Calculated properties

A (010) slab of V$_3$Se$_4$ (C2/m, monoclinic) (6.7 Å thin film) was studied in PBEsol (remark: not the ground state; doubtful), where its surface energy γ equals 1.0 J/m2.
LaRuCoB2 (I-4m2) was studied in MACE-MPA-0 (machine-learned potential), where its bulk modulus K equals 98 GPa.
Within r2SCAN, a N$_{O}$ center (next to 2 As and 1 Ru) in RuAsO$_4$ (I4$_1$md, tetragonal) (site fraction 1/16) is found to have a substitutional energy of 2.6 eV.
Within r²SCAN+D3(BJ), a (11$\bar{2}$0) slab of AcCuTeO$_6$ (P312, trigonal) (5.2 Å thin film) is found to have a total magnetic moment per atom of 0.0 μB/atom.
Within PBEsol, Nb$_4$W$_3$ (C2/m, monoclinic) is found to have a cell volume per atom of 17 Å³/atom.
A (110) slab of CrFeSi (F$\bar{4}$3m, cubic) (5.6 Å thin film) was studied in MS2 (remark: doubtful: it includes the strain energy of another functional's geometry), where its surface energy γ equals 2.9 J/m2.
Within PBEsol, Cs$_3$RbPd$_2$Se$_4$ (Cm, monoclinic) is found to have a static ε$_r$ of 10.
Within HSE06, a Cr$_{Mo}$ center (next to 6 Se) in NbMo$_3$Se$_4$Te$_4$ (P3m1, trigonal) (site fraction 1/9) is found to have a maximum local spin moment of 2.822 μ_B.
Sc$_2$Mn$_2$FeCo$_3$C$_2$ (Fmmm, orthorhombic) was studied in PET-OMat-S (machine-learned potential), where its cell volume per atom equals 11 Å³/atom.
Within MGGAC, SrFe2O6 (P-31m) (remark: doubtful) is found to have a CBM effective mass of 2.39 m0.
A (001) slab of VMo$_2$ (C2/m, monoclinic) (4.4 Å thin film) was studied in r²SCAN+rVV10, where its E$_{vac}$ − E$_F$ equals 4.6 eV.
A slab cut parallel to the (0001) plane of cobalt metal (Co) (~10 Å thick, outermost Co replaced by Ir) was studied in PBEsol, where its mean nearest-neighbor separation equals 2.437 angstrom, its thickness between the outermost atoms equals 8.251 angstrom and its distance from a substituted site to the nearest host atom in the film equals 2.578 angstrom.
Within LDA, a Fe$_{Pt}$ center in PtIn$_6$ (P4/mmm, tetragonal) (site fraction 1/4) is found to have a substitutional energy of 1.8 eV.
Sn substituting for Ge in Y2CdGe2 (P4/mbm) (1 in 12) was studied in optPBE-vdW, where its electronic density of states near the Fermi level (within about 0.4 eV) equals 0.325 states/eV per atom.
Within r2SCAN, Ag substituting for Cu in LaCu2O4 (I41/a) (1 in 8) is found to have an a-axis lattice constant of 5.902 angstrom, a c-axis length of 9.828 angstrom, an average bond length at the dopant site (4 nearest neighbors) of 2.007 angstrom and a volume change per atom of 1.752 %.
Within HSE06, a (10$\bar{1}$0) slab of YRh$_4$Ga$_2$Al (R$\bar{3}$m, rhombohedral) (3.7 Å thin film) is found to have an E$_{vac}$ − E$_F$ of 4.0 eV.
A neutral V$_{Al}$ center (next to 4 P) in Al$_4$P$_3$As (Pmm2, orthorhombic) (32-atom supercell, referenced to the pure elements) was studied in SevenNet-l3i5 (machine-learned potential), where its defect formation energy equals 3.5 eV.
A two-dimensional (2D) nanosheet of Sb$_6$S$_3$Se$_2$Te$_4$ (Cm, monoclinic) (2-layer-thick film) was studied in vdW-DF3-opt1 (remark: doubtful), where its ionization potential (IP) equals 5.1 eV.
Within r2SCAN, SnCaN2 (R-3m) is found to have a CBM effective mass of 0.20 m0.
Within optB86b-vdW, Y2InSn2 (P4/mbm) is found to have an electronic density of states near the Fermi level (within about 0.4 eV) of 0.499 states/eV per atom.
A Bi$_{Sn}$ center (6-fold site) in AgIn$_3$Sn$_2$S$_8$ (R3m, rhombohedral) (site fraction 1/4) was studied in PBEsol, where its electronic density of states near the Fermi level (within about 0.4 eV) equals 0.088 states/eV per atom.
Within r2SCAN, BaSrSnGe (C2) is found to have an electronic density of states near the Fermi level (within about 0.4 eV) of 0.362 states/eV per atom.
Within HSE12, a (11$\bar{2}$0) slab of CaYPt$_4$In$_2$ (P$\bar{6}$m2, hexagonal) (9.1 Å thin film) is found to have a theoretical band gap of 0.0 eV.
Within PBEsol, a slab cut parallel to the (10$\bar{1}$0) plane of FePt$_2$ (~13 Å thick, outermost Fe replaced by Cr) is found to have an electronic density of states near the Fermi level (within about 0.2 eV) of 1.097 states/eV per atom, an electron spin polarization in an energy window around E$_F$ of 10.38 % and a maximum local spin moment of 3.100 μ_B.
A (110) slab of MnP-type nickel monogermanide (7.2 Å thin film) was studied in PBEsol, where its electronic density of states near the Fermi level (within about 0.2 eV) equals 0.549 states/eV per atom.
Within HSE06, a Pb$_{Hf}$ center in ScHfN$_2$ (P4/mmm, tetragonal) (site fraction 1/8) is found to have a substitutional energy of 7.6 eV.
Within vdW-DF-cx, a neutral B$_{i}$ center in CoAl$_3$ (Cmcm, orthorhombic) (24-atom supercell, Al-rich conditions) (remark: doubtful: it includes the strain energy of another functional's geometry) is found to have a defect formation energy of 2.3 eV.
Within r2SCAN, the (010) surface of V2Ru2Ga (Cmcm) (10.6 Å film) is found to have a theoretical band gap of 0.0 eV.
HfZrSn$_2$S$_8$ (C2/m, monoclinic) was studied in DSH+SOC, where its theoretical widest DOS gap near the Fermi level E$_F$ equals 1.452 eV and its theoretical HOMO-LUMO gap equals 1.452 eV.
Ti$_8$SnGeN$_4$O$_2$ (Imm2, orthorhombic) was studied in LDA, where its electronic density of states near the Fermi level (within about 0.4 eV) equals 0.511 states/eV per atom.
Within PBEsol, Ge substituting for O in Fe2O3 (R-3c) (1 in 24) is found to have an electronic density of states near the Fermi level (within about 0.4 eV) of 0.773 states/eV per atom, an electron spin polarization in an energy window around E$_F$ of -41.85 %, a total spin magnetic moment of the cell of 35.39 μ_B and a maximum local spin moment of 3.283 μ_B.
Within MACE-MPA-0 (machine-learned potential), TlCdCrCl$_6$ (P312, trigonal) is found to have a bulk modulus K of 14 GPa.